crystal	system	theory	remark	2D in-plane polarisation [pC/m]	Z_eff per metal atom over its polar displacement [e]
single layer of NbOI2-type NbOBr2	+2% uniaxial strain along the metal-oxygen chain axis, other axis clamped, relaxed from a polar start	HSE06 on r2SCAN+rVV10 geometries	not checked against measurements	184	8.9